[DFT-PBEsol] TiPdNi2Si4 in Pm, #6, +1.8% shear strain between [001] and [010]: nearest-neighbor distance averaged over all atoms = 2.379 Å, min. Ni–1NN distance = 2.330 Å, longest center-to-vertex distance in the Ni coordination polyhedron = 2.964 Å